| crystal | case | theory | remark | result |
|---|---|---|---|---|
| O vacancy in the near-interface region of SiO$_2$ on polar-face GaN | 2.7 Å into the amorphous SiO2 from interface 2, the N face, (000-1), of GaN against SiO2, at a site bonded to 2 Si | DFT (r2SCAN) | one site in one model; a metastable level in HSE06; the same calculation in HSE06 missed its lab check | E$_t$ − E$_v$ (+1/0), GaN 1.94 eV |
| N vacancy in the near-interface region of Si$_3$N$_4$ on polar-face GaN | 4.0 Å into the amorphous Si3N4 from interface 2, the N face, (000-1), of GaN against Si3N4, at a site bonded to 3 Si | TASK | one site in one model; a metastable level in HSE06; not converged with the cell's size; the same calculation in HSE06 missed its lab check | E$_t$ − E$_v$ (+3/+2), GaN 1.87 eV |